First-principles data

We ran DFT-PBEsol on Ba₂In₂MnO₆ [I4/mmm, No. 139] (remark: doubtful) and found that its mean density of states in a window of roughly ±0.4 eV centred on EF is 0.165 states/eV per atom and its electron spin polarization in an energy window around EF is -28.04 %. When BiNbTe₄ [P2₁/m, No. 11] is calculated with vdW-DF-C09, the mean density of states in a window of roughly ±0.4 eV centred on EF is 0.667 states/eV per atom. We ran DFT-PBEsol on GaIn₂As₃ [Cmcm, No. 63] (P = 3 GPa) and found that its mean density of states in a window of roughly ±0.4 eV centred on EF is 0.448 states/eV per atom. When W₂V₂Ge₃Si₅ [Pm, No. 6] is calculated with optB88-vdW, the mean density of states in a window of roughly ±0.4 eV centred on EF is 0.345 states/eV per atom.